We ran LAK on r²SCAN geometries on an O atom (bonded to 3 In and 1 Zn at 1.93 to 2.41 Å) in amorphous indium gallium zinc oxide with an atomic ratio of In:Ga:Zn = 2:1:2 (pristine, quenched model 2) (remark: such values missed their lab check; a learned potential made the glass) and found that its electric quadrupole coupling constant C_Q of the O-17 nucleus is 3.41 MHz.

When SiHF2 adsorbed on CoSi2(110) exposing both Co and Si atoms is calculated with optB88-vdW//rev-vdW-DF2 (remark: the same calculation in rev-vdW-DF2 missed its lab check), the formation energy relative to HF(g), SiH4(g) and H2(g) is -3.40 eV.

When an O atom (bonded to 2 In, 1 Ga and 1 Zn; 3.11 Å from the defect) at an O vacancy (charge 0; the missing O was bonded to 3 In and 1 Ga; nearest metals Ga at 1.8 Å, In at 2.0 Å, In at 2.3 Å, In at 2.6 Å and Ga at 3.6 Å) in am-InGaZnO4 is calculated with HSE06 on r²SCAN geometries (remark: such values missed their lab check; a learned potential made the glass; it may ionize in a larger cell), the electric quadrupole coupling constant C_Q of the O-17 nucleus is -1.01 MHz.

When an O atom (bonded to 1 Ga and 3 Zn; to 1 In, 1 Ga and 2 Zn without the defect; 3.33 Å from the defect) at interstitial H (charge +1; as a hydroxyl; nearest metals Ga at 2.3 Å, Zn at 2.5 Å, In at 2.6 Å, In at 2.9 Å and Ga at 2.9 Å) in amorphous indium gallium zinc oxide with an atomic ratio of In:Ga:Zn = 1:3:6 is calculated with r2SCAN (remark: not checked against measurements; a learned potential made the glass; without the cell's charged background, about 0.2 eV higher per unit of positive charge; with the core hole its sign may differ), the initial-state contribution to the O 1s binding energy shift from the average over O atoms in the defect-free film is -0.33 eV and the defect-induced initial-state shift in the O 1s binding energy of the same atom is -0.18 eV.

When the Na_i-B_Si complex in Si (silicon) (most stable configuration of each charge state) is calculated with HSE06, the lowest principal elastic dipole moment at charge 0 (positive sign: defect expands the lattice) is -3.0 eV, the second-largest principal component of the elastic dipole tensor for charge state 0 (positive if the defect expands the lattice) is -0.6 eV and the maximum eigenvalue of the elastic dipole tensor P_ij for q = 0 (positive = expansive) is -0.6 eV.

We ran PBE0-D3(BJ)//ωB97X-D3(BJ) on dissociative electron ionisation of an isolated BFI2 molecule giving neutral BFI, I⁺ and 2 outgoing electrons (remark: not checked against measurements) and found that its 0 K thermochemical threshold energy is 13.75 eV.

We ran RPBE ΔSCF on r²SCAN+rVV10 geometries on a surface Al atom (bonded to 6 Ni and 4 Al, and to O of the adsorbate; 0.1 Å above the adsorbate-free surface's top heavy atom; one of 2 alike) beside intact adsorbed O3 on bare (110) face of NiAl (adsorbate coverage of 1.08 per nm²) (remark: its lab check passed, but had no case like this; its calibration, in a metal, may not carry over; at best metastable, as a reacted form is lower) and found that its BE(Al 2p3/2) relative to the Fermi edge with single-line experimental calibration is 72.82 eV.

When the gas-phase dissociation NbF5⁻ → NbF4 + F⁻ is calculated with ωB97M-V//ωB97X-D3(BJ) (remark: not checked against measurements), the dissociation energy at 0 K is 3.85 eV.

When a Si dangling bond (backed by three Si, a centre of the Pb family) near the interface of HfO2/SiO2 bilayer on Si(110) (in the silicon, 0.9 Å away from interface 1 with SiO2, top (110) face) is calculated with HISS (remark: one site in one model; the same calculation in HSE06 failed its lab check), the effective correlation energy U_eff at charge state 0 is 1.17 eV.

We ran LAK + a wind-force scattering model on the exchange of a solute Sn atom with a neighboring Ta vacancy in Ta (tantalum) (space group Im-3m, No. 229) (2.86 Å hop along (0.5, 0.5, 0.5) in fractional coordinates) (remark: the same calculation in r2SCAN missed its lab check; its sign is often wrong in transition metals) and found that its electron-wind coefficient K = Z*_wind ρ for current along the jump (negative for a push along the electron flow) is 82 μΩ·cm.

When an O vacancy near the interface of SiO2 on Si0.5Ge0.5(001) strained to Si (0.7 Å into the amorphous SiO2 from interface 2, at a site bonded to 2 Si) is calculated with r2SCAN (remark: one site in one model; includes a wider rearrangement of the stack; the carrier is trapped on other atoms nearby; not converged with the cell's size; the same calculation in HSE06 missed its lab check), the effective correlation energy U_eff at charge state -1 is -1.21 eV.

When an N atom (in C2H9N2Si; bonded to 2 C and Si) of the adsorbed product of the step N-SiH(NMe2)2* + NH3 → N-SiH(NH2)(NMe2)* + HNMe2 (earlier: SiH(NMe2)3 binds at N-H and loses NMe2 as HNMe2) on β-Si3N4 (0001) facet functionalized with NH2 at 6.0/nm² and NH at 6.0/nm² (adsorbate coverage of 0.67 per nm²) is calculated with r²SCAN ΔSCF on r²SCAN+rVV10 geometries (remark: its lab check passed, but had no case like this; the product may have lower forms), the N 1s core-level binding energy (CLBE, from the surface's pre-adsorption vacuum level, aligned to one measured peak) is 402.61 eV, the N 1s CLS relative to the substrate component is 2.19 eV, the N 1s XPS shift due to initial-state effects, measured from the substrate's own peak is 1.28 eV and the final-state relaxation term in BE(N 1s) − BE(substrate N 1s) is 0.91 eV.

We ran r²SCAN+rVV10 on ethylenediamine adsorbed on α-cristobalite SiO2(101) with 4.9 single silanols per nm² (molecularly adsorbed at 0.61 per nm²) and found that its adsorbate charge state from Bader charge analysis (net charge, electron gain negative) is 0.16 e and its change in vacuum level on adsorption is -0.82 eV.

We ran binary-encounter-Bethe (BEB) theory on Hartree-Fock orbitals with an ωB97M-V threshold on gaseous BBrI2 (name: bromodiiodoborane) (remark: not checked against measurements) and found that its total electron-impact ionization cross section at 10 eV is 0.104 Å², its total electron-impact ionization cross section at 12 eV is 1.25 Å², its total electron-impact ionization cross section at 15 eV is 3.96 Å², its total electron-impact ionization cross section at 20 eV is 8.07 Å², its total electron-impact ionization cross section at 30 eV is 12.7 Å² and its total electron-impact ionization cross section at 50 eV is 15.4 Å².

We ran PBE0-D3(BJ)//ωB97X-D3(BJ) on SnCl(OH)2(g) dissociating to SnCl(OH)(g) and OH(g) (remark: not checked against measurements) and found that its BDE at 0 K is 1.76 eV.

When the surface reaction Mo(N(CH3)2)4(ads) → Mo(CH3NCH2)(N(CH3)2)3(ads) + H(ads) on Mo(110) at a preadsorbed Si coverage of 14.3 nm⁻² (A = 1.75 nm²) is calculated with r²SCAN+rVV10//rev-vdW-DF2 (remark: the same calculation in rev-vdW-DF2 missed its lab check on clean surfaces' barriers), the apparent activation energy relative to the gas-phase reactant is -0.79 eV.

When C2H5* → C2H4* + H* on Ru(0001) is calculated with rev-vdW-DF2, the TS C···H distance (bond cleavage) is 1.49 Å, the absolute value of the transition-state imaginary frequency, frozen slab is 889 cm^-1, the net charge on the adsorbate at the saddle point (Bader partitioning) is -0.25 e and the ΔE_ZPE‡ for the forward reaction is -0.14 eV.

We ran r²SCAN on r²SCAN+rVV10 geometries on the reaction Si-Si + H2O → Si-OH + H-Si of one molecule with one Si-Si bond in Si52N56H16 supercell representing Si-rich amorphous SiN:H with 13 at% H (at one representative 2.34 Å bond, attacked Si coordinated to 3 N and 1 Si, leaving Si coordinated to 2 N and 2 Si at 98°, 118° and 121° to that bond) (remark: the same calculation in r2SCAN+rVV10 missed its lab check on reaction energies; the glass is a bond-switching model) and found that its overall reaction energy from the free gas molecule and guest-free glass to the product (negative if downhill) is 0.38 eV.

When Mg-Ti co-doped wurtzite GaN with 8.33% Mg and 8.33% Ti on the cation sites ((0001) layer biaxially strained by -2%, one Ga40Mg4Ti4N48 quasirandom cell, no configurational averaging) is calculated with LDA (remark: not checked against measurements), the electromechanical coupling coefficient k_t² is 1.3 %.

When H transfer from adsorbed SiH2N(C(CH3)(NCH(CH3)2))(CH(CH3)2) to the Ni/Si-terminated NiSi(111) surface (forming SiHN(C(CH3)(NCH(CH3)2))(CH(CH3)2)* and H*) is calculated with optB88-vdW//rev-vdW-DF2 (remark: the same calculation in rev-vdW-DF2 missed its lab check; the surface itself rearranges), the activation energy from the adsorbed reactant is 0.31 eV.

We ran ωB97X-D3(BJ) on gaseous ClO2F⁺ (doublet, in loosely held pieces, cation of: fluorodioxochlorine) and found that its zero point energy (ZPE) is 0.220 eV.

When an As dangling-bond defect (two As–Ga back bonds, one As–In) after F addition, in the interfacial region of Al2O3 on In0.5Ga0.5As(110) (in In0.5Ga0.5As, 1.0 Å from interface 2 (lower (110) face of In0.5Ga0.5As, against Al2O3)) is calculated with HSE06 (remark: one site in one model; a metastable level; a lower structure may be missing; the passivant doesn't stay bonded at the defect; the defect moves or rebonds away from this site; its depth differs with its charge; this method missed its lab check), the -1/-2 trap level above the In0.5Ga0.5As valence band edge is 0.19 eV.

We ran HSE06-D3(BJ)//r²SCAN+rVV10 on the reaction Ga(CH3)2* + F* + CH4(g) → Ga(CH3)3* + HF(g) at a top Ga atom (originally bonded to 5 F) on GaF3(01-12) at its fivefold site (cell area 2.01 nm²) (remark: not checked against measurements; a state may be metastable) and found that its reaction energy of ligand uptake is 1.93 eV.

When a Zn atom (bonded to 5 O; to 4 O without the defect; 3.45 Å from the defect) at an O vacancy holding one H (charge -1; as H on metal; the missing O was bonded to 3 In and 1 Zn; nearest metals In at 1.7 Å, In at 2.3 Å, In at 2.5 Å, In at 2.5 Å and Zn at 3.5 Å) in amorphous In-Zn-O with In:Zn = 1:1 is calculated with HSE06 on r²SCAN geometries (remark: such values missed their lab check; a learned potential made the glass; it may ionize in a larger cell; metals trap two of the electrons, and in HSE06 such forms are almost never as stable as charge +1), the nuclear quadrupole coupling constant C_Q of ⁶⁷Zn is -8.9 MHz.